{"compound": "Cs2Na3LiP2", "space_group": "Pm", "method": "hybrid DFT (HSE06)", "average distance from P to its 6 nearest neighbors [Å]": 2.856}
{"compound": "Y6AsPSe4", "space_group": "C2/m", "method": "DFT (r2SCAN)", "average distance from P to its 6 nearest neighbors [Å]": 2.785, "average distance from As to its 6 nearest neighbors [Å]": 2.845}
{"compound": "Sr2Ca2Mg2As3P", "space_group": "Cm", "method": "DFT (r2SCAN)", "average distance from P to its 6 nearest neighbors [Å]": 2.893, "average distance from As to its 6 nearest neighbors [Å]": 2.946}